amorphous indium-zinc oxide (5:1 In:Zn), O atom (bonded to 1 In and 3 Zn; 3.23 Å from the defect) at an O vacancy (charge 0; the missing O was bonded to 1 In and 2 Zn; nearest metals Zn at 1.6 Å, Zn at 1.6 Å, In at 1.8 Å, In at 3.1 Å and In at 3.6 Å) | HSE06 on r2SCAN geometries (remark: such values missed their lab check; a learned potential made the glass) | nuclear quadrupole coupling constant C_Q of ¹⁷O 3.11 MHz
amorphous indium-gallium oxide (2:1 In:Ga), O atom (bonded to 2 In and 1 Ga; to 2 In and 2 Ga without the defect; 3.64 Å from the defect) at an O vacancy holding one H (charge -1; as H on metal; the missing O was bonded to 2 In and 2 Ga; nearest metals In at 1.9 Å, Ga at 2.1 Å, In at 2.2 Å, Ga at 2.3 Å and Ga at 3.4 Å) | r²SCAN (remark: such values missed their lab check; a learned potential made the glass; it may ionize in a larger cell; metals trap two of the electrons, and in HSE06 such forms are almost never as stable as charge +1; includes a lasting rearrangement of the glass) | nuclear quadrupole coupling constant C_Q of ¹⁷O 6.13 MHz | asymmetry parameter of the nuclear quadrupole interaction 0.72
amorphous In-Ga-Zn oxide (In:Ga:Zn = 1:2:1), O atom (bonded to 2 Ga and 1 Zn; 3.39 Å from the defect) at an O vacancy (charge +2; the missing O was bonded to 2 Ga and 1 Zn; nearest metals Ga at 2.5 Å, Zn at 2.7 Å, Ga at 2.7 Å, Ga at 2.9 Å and Ga at 3.1 Å) | r²SCAN (remark: such values missed their lab check; a learned potential made the glass) | nuclear quadrupole coupling constant C_Q of ¹⁷O 5.58 MHz | asymmetry parameter of the nuclear quadrupole interaction 0.53
a-InGaZnO (In:Ga:Zn = 1:3:6), O atom (bonded to 1 Ga and 2 Zn; 3.55 Å from the defect) at an O vacancy (charge +2; the missing O was bonded to 1 Ga and 3 Zn; nearest metals Ga at 2.0 Å, Zn at 2.1 Å, Zn at 2.7 Å, Zn at 2.8 Å and Ga at 3.4 Å) | r²SCAN (remark: such values missed their lab check; a learned potential made the glass) | nuclear quadrupole coupling constant C_Q of ¹⁷O 4.52 MHz | asymmetry parameter of the nuclear quadrupole interaction 0.59
amorphous In-Ga-Zn oxide (In:Ga:Zn = 2:1:3), O atom (bonded to 2 In and 2 Zn; 2.68 Å from the defect) at an O vacancy holding two H (charge 0; as two H on metals; the missing O was bonded to 1 Ga and 3 Zn; nearest metals Zn at 1.9 Å, Zn at 2.0 Å, Zn at 2.5 Å, Ga at 3.2 Å and Zn at 3.3 Å) | LAK on r2SCAN geometries (remark: such values missed their lab check; a learned potential made the glass) | nuclear quadrupole coupling constant C_Q of ¹⁷O 2.88 MHz
amorphous In-Ga oxide (In:Ga = 1:5), O atom (bonded to 3 Ga; 3.90 Å from the defect) at interstitial H (charge -1; as a hydroxyl; nearest metals Ga at 2.2 Å, Ga at 2.3 Å, In at 2.7 Å, Ga at 3.3 Å and Ga at 3.6 Å) | HSE06 on r2SCAN geometries (remark: such values missed their lab check; a learned potential made the glass; the structure isn't a minimum in HSE06; it may ionize in a larger cell; metals trap two of the electrons, and in HSE06 such forms are almost never as stable as charge +1) | nuclear quadrupole coupling constant C_Q of ¹⁷O 6.40 MHz
a-InGaZnO (In:Ga:Zn = 3:2:1), O atom (bonded to 1 In, 1 Ga and 1 Zn; 2.93 Å from the defect) at an O vacancy holding one H (charge +1; as H on metal; the missing O was bonded to 1 In, 1 Ga and 2 Zn; nearest metals In at 2.0 Å, Zn at 2.1 Å, Zn at 2.3 Å, Ga at 2.5 Å and In at 3.6 Å) | LAK on r2SCAN geometries (remark: such values missed their lab check; a learned potential made the glass; includes a lasting rearrangement of the glass) | nuclear quadrupole coupling constant C_Q of ¹⁷O 4.14 MHz
a-InGaZnO (In:Ga:Zn = 3:1:1), O atom (bonded to 3 In and 1 Zn at 1.93 to 2.20 Å), undefected host, quenched structure no. 6 | LAK on r2SCAN geometries (remark: such values missed their lab check; a learned potential made the glass) | nuclear quadrupole coupling constant C_Q of ¹⁷O 2.33 MHz
amorphous gallium-zinc oxide (1:1 Ga:Zn), O atom (neighbours Ga at 1.87 Å (which has 4 O), Ga at 1.87 Å (4 O), Zn at 2.04 Å (4 O), Zn at 2.41 Å (4 O); 3.22 Å from the defect) at an O vacancy holding one H (charge -1; as H on metal; the missing O was bonded to 1 Ga and 2 Zn; nearest metals Zn at 1.5 Å, Zn at 2.1 Å, Ga at 2.7 Å, Ga at 2.9 Å and Ga at 3.4 Å) | LAK on r2SCAN geometries (remark: such values missed their lab check; a learned potential made the glass; metals trap two of the electrons) | nuclear quadrupole coupling constant C_Q of ¹⁷O 2.52 MHz | asymmetry parameter of the nuclear quadrupole interaction 0.57
a-InGaZnO (In:Ga:Zn = 10:1:1), O atom (bonded to 3 In; 3.34 Å from the defect) at interstitial H (charge -1; as H on metal; nearest metals In at 1.8 Å, In at 2.8 Å, Zn at 2.9 Å, Ga at 3.2 Å and In at 3.2 Å) | LAK on r2SCAN geometries (remark: such values missed their lab check; a learned potential made the glass; usually not the lowest form at this charge; includes a lasting rearrangement of the glass) | nuclear quadrupole coupling constant C_Q of ¹⁷O 4.76 MHz
amorphous In-Ga-Zn oxide (In:Ga:Zn = 1:4:1), O atom (bonded to 1 In, 1 Ga and 1 Zn; 3.66 Å from the defect) at an O vacancy holding one H (charge +1; as H on metal; the missing O was bonded to 1 In, 1 Ga and 1 Zn; nearest metals Ga at 1.9 Å, In at 2.1 Å, Zn at 2.2 Å, Ga at 3.5 Å and Zn at 3.6 Å) | HSE06 on r2SCAN geometries (remark: such values missed their lab check; a learned potential made the glass) | nuclear quadrupole coupling constant C_Q of ¹⁷O 4.79 MHz
amorphous In-Zn oxide (In:Zn = 1:2), O atom (bonded to 1 In and 3 Zn; 4.00 Å from the defect) at interstitial H (charge +1; as a hydroxyl; nearest metals Zn at 2.4 Å, Zn at 2.5 Å, In at 2.7 Å, In at 2.7 Å and Zn at 3.0 Å) | LAK on r2SCAN geometries (remark: such values missed their lab check; a learned potential made the glass) | nuclear quadrupole coupling constant C_Q of ¹⁷O -1.37 MHz
a-InGaZnO (In:Ga:Zn = 4:1:1), O atom (bonded to 3 In; 3.66 Å from the defect) at an O vacancy (charge +2; the missing O was bonded to 4 In; nearest metals In at 2.0 Å, In at 2.3 Å, In at 2.5 Å, In at 2.6 Å and In at 3.1 Å) | HSE06 on r2SCAN geometries (remark: such values missed their lab check; a learned potential made the glass; includes a lasting rearrangement of the glass) | nuclear quadrupole coupling constant C_Q of ¹⁷O 2.72 MHz
amorphous indium-zinc oxide (1:3 In:Zn), O atom (bonded to 1 In and 3 Zn; 3.15 Å from the defect) at interstitial H (charge +1; as a hydroxyl; nearest metals Zn at 2.3 Å, Zn at 2.4 Å, In at 2.7 Å, Zn at 2.9 Å and Zn at 3.2 Å) | r²SCAN (remark: such values missed their lab check; a learned potential made the glass; includes a lasting rearrangement of the glass) | nuclear quadrupole coupling constant C_Q of ¹⁷O 2.08 MHz | asymmetry parameter of the nuclear quadrupole interaction 0.69
amorphous In-Ga-Zn oxide (In:Ga:Zn = 1:1:2), O atom (bonded to 1 In, 1 Ga and 3 Zn; to 1 In, 1 Ga and 2 Zn without the defect; 3.19 Å from the defect) at an O vacancy (charge +2; the missing O was bonded to 4 In; nearest metals In at 2.3 Å, In at 2.4 Å, In at 2.4 Å, Zn at 2.8 Å and In at 3.3 Å) | r²SCAN (remark: such values missed their lab check; a learned potential made the glass; includes a lasting rearrangement of the glass) | nuclear quadrupole coupling constant C_Q of ¹⁷O 2.89 MHz | asymmetry parameter of the nuclear quadrupole interaction 0.81
amorphous Ga-Zn oxide (Ga:Zn = 1:5), O atom (bonded to 4 Zn; 3.17 Å from the defect) at an O vacancy (charge +2; the missing O was bonded to 4 Zn; nearest metals Zn at 2.3 Å, Zn at 2.4 Å, Zn at 2.6 Å, Zn at 3.3 Å and Zn at 3.4 Å) | LAK on r2SCAN geometries (remark: such values missed their lab check; a learned potential made the glass; the sign means little, as η is near 1) | nuclear quadrupole coupling constant C_Q of ¹⁷O 2.81 MHz